Within DFT (r2SCAN), a Ti substitutional on Ga (site 2 of 3) in InGa5Sb6 (space group No. 3) (1-in-10 replacement) is found to have a substitution energy E_sub of 0.80 eV.

Within r2SCAN+rVV10, the (10-11) surface of MnGe (space group P6/mmm) (10.8 Å film) is found to have a work function Φ of 4.69 eV.

Within r2SCAN+rVV10, a neutral Rh vacancy in FeRh2Pt (space group P4/mmm) (32-atom cell) (remark: doubtful) is found to have a total spin magnetic moment of the cell of 33.99 Bohr magnetons.

The (001) surface of SrPd4Si2 (space group P42/mnm) (5.6 Å film) was studied in DFT (r2SCAN), where its work function Φ equals 3.72 eV.

A Fe substitutional on Zn (site 1 of 3) in ordered Hg0.4Zn0.6Se0.6Te0.4 (space group No. 8) (1-in-9 replacement) was studied in DFT (PBEsol), where its substitution energy E_sub equals 1.65 eV.

A Zr substitutional on Sc (8-fold site) in Sc4IrPt2Zn (space group No. 166) (1-in-16 replacement) was studied in optPBE-vdW, where its substitution energy E_sub equals 0.56 eV.

the (11-20) ordered Mg0.5Cd0.5S0.5Te0.5 surface (space group No. 160) (4.3 Å thin film) was studied in AM05, where its electron affinity (EA) equals 2.92 eV.

A Nb substitutional on W in Co2WSi3 (space group No. 115) (1-in-4 replacement) was studied in MACE-MPA-0 (machine-learned potential), where its substitution energy E_sub equals -0.68 eV.

A neutral As vacancy (4-fold site) in Al3B3P4As2 (space group Cm) (48-atom cell, from the pure elements) was studied in DFT (r2SCAN), where its defect formation energy equals 1.35 eV.

Within DFT (PBEsol), Zr6RuSe2 (space group No. 189) is found to have an electronic DOS in a window of about ±0.4 eV centered on the Fermi energy of 0.786 states/eV per atom, a shear modulus (VRH average) of 60.61 GPa, a VRH Young's modulus of 157.8 GPa, an elastic stiffness constant C11 of 205.4 GPa, an elastic stiffness constant C12 of 87.36 GPa and an elastic stiffness constant C13 of 104.2 GPa.

Within hybrid DFT (HSE06), the (111) Fe3As surface (space group No. 221) (4.1 Å thin film) is found to have a net spin moment of 2.32 μ_B/atom.

Within DFT (r2SCAN), a Zn substitutional on Au (8-fold site) in Sr3Au9Ag2 (space group No. 12) (1-in-18 replacement) is found to have a substitution energy E_sub of -0.04 eV.